Crystal; Space group; System; Functional; Remark; Result
CdZnGe2As4; I-4; -; r2SCAN; -; "elastic constant C44 49.13 GPa; Hill-averaged Poisson ratio 0.264; polycrystalline P-wave velocity 4.621 km s⁻¹; S-wave velocity of the polycrystalline material 2.616 km s⁻¹; elastic-constant Debye temperature TD 301.0 K"
PuOCl; P4/nmm; (100) slab, 3.9 Å thin film; HSE06; -; maximum spin magnetic moment on a single atom 4.209 μ_B
MgCuAs; P63mc; -; PET-OMat-S (machine-learned potential); -; "shear modulus (VRH average) 21.65 GPa; E_VRH 59.84 GPa; elastic constant C11 121.8 GPa; elastic constant C12 103.3 GPa; elastic constant C13 46.63 GPa; elastic constant C33 130.1 GPa"
ZrTiSeTe3; Pm; Fe substitutional on Ti, 12.5% Fe doping; HSE06; -; "total magnetization of the cell 3.3 μ_B; maximum spin magnetic moment on a single atom 3.425 μ_B"
MgZn7O8; C2; neutral O vacancy (site 4 of 4), 32-atom cell, chemical potentials of the pure elements; r2SCAN; -; formation enthalpy 4.57 eV
UCoP2; P4/nmm; -; PBEsol; -; "DOS near EF (about ±0.2 eV) 1.616 states/eV per atom; spin polarization ratio near the Fermi energy 41.65 %; maximum spin magnetic moment on a single atom 1.024 μ_B"
B20 RuGe; -; Sn substitutional on Ru, 1 out of 16; SCAN+rVV10; -; calculated occupied-unoccupied gap 0.000 eV
V4Cr; R-3m; (10-11) slab, 13.8 Å thin film; HSE06; doubtful: it includes the strain energy of another functional's geometry; surface energy per unit area 2.97 J m⁻²
MnCo2Ge; Fm-3m; Ir substitutional on Mn, 1 out of 8; PBEsol; -; "DOS near EF (about ±0.4 eV) 0.508 states/eV per atom; spin polarization ratio near the Fermi energy 29.34 %; total magnetization of the cell 38.01 μ_B; maximum spin magnetic moment on a single atom 3.007 μ_B"
HfSnPtSe6; R3; two-dimensional (2D) nanosheet, 2L; r2SCAN+D3(BJ); -; E_vac − E_CBM 4.86 eV
Sc4Pt2AuAg; R-3m; (11-20) slab, 4.7 Å thin film; r2SCAN; -; surface energy per unit area 1.19 J m⁻²
MgLaIrGe2; I-4m2; (100) slab, 10.4 Å thin film; r2SCAN+SOC; -; DOS near EF (about ±0.2 eV) 0.523 states/eV per atom
IrO2; P42/mnm; S substitutional on O, 1 out of 16; r2SCAN; -; DOS near EF (about ±0.4 eV) 0.456 states/eV per atom
1T-SiTe2; P-3m1; Br substitutional on Te, 1 out of 18; r2SCAN+D3(BJ); -; substitutional energy -1.15 eV
MgPbF6; R-3; (11-20) slab, 10.6 Å thin film; HSE12; -; E_vac − E_CBM 6.00 eV
Fe2Al3Si; Fd-3m; Sn substitutional on Fe, 1 out of 8; HSE06; -; DOS near EF (about ±0.4 eV) 0.266 states/eV per atom
PdAgO3; Cmmm; neutral Pd-on-Ag antisite (8-fold site), 30-atom cell, chemical potentials of the pure elements; r2SCAN; -; formation enthalpy -0.07 eV
NbRh; Pmma; (110) slab, 6.5 Å thin film; r2SCAN; -; "average nearest-neighbour interatomic distance 2.610 Å; height difference between the highest and lowest nuclei in the film 5.435 Å; minimum nearest-neighbour distance 2.568 Å"
GaSb; I-4m2; (100) slab, 10.9 Å thin film; HSE06; -; DOS near EF (about ±0.2 eV) 0.277 states/eV per atom
BaSbAsO6; P312; neutral H interstitial, 27-atom cell, from the pure elements; PBEsol; -; formation enthalpy 0.93 eV
SrSi2; R-3m; Ba substitutional on Sr, 1 out of 8; PBEsol; -; "cell parameter a 3.940 Å; c-axis lattice parameter 31.82 Å; avg. dopant–NN distance (7 neighbors) 3.244 Å; relative variation of the volume per atom 1.264 %"
GaAl4N5; Immm; (001) slab, 14.4 Å thin film; HISS; -; calculated minimum direct band gap 2.933 eV
MnAuAg; I4mm; -; r2SCAN; -; "DOS near EF (about ±0.2 eV) 0.295 states/eV per atom; mean Fermi speed 8.620 10⁵ m/s; spin polarization ratio near the Fermi energy -11.27 %; maximum spin magnetic moment on a single atom 4.067 μ_B"
PtGe2; -; (110) film, about 11 Å thick, with Ir for the outermost Pt; rev-vdW-DF2; -; WF 4.86 eV